DFT results

formula	space group	case	functional	minimum interatomic distance r_min for Pd-Pd pairs [Å]	minimum Pd–Cu nearest-neighbor distance [Å]	minimum Pd–Al nearest-neighbor distance [Å]	minimum interatomic distance r_min for Cu-Cu pairs [Å]	minimum Cu–Al nearest-neighbor distance [Å]	minimum interatomic distance r_min for Al-Al pairs [Å]
copper dialuminide	I4/mcm	Pd randomly substituted for Cu, 11.9 defects per 100 lattice sites, i.e. 36% of the Cu sublattice	GGA-PBEsol	2.54	2.39	2.54	2.32	2.52	2.69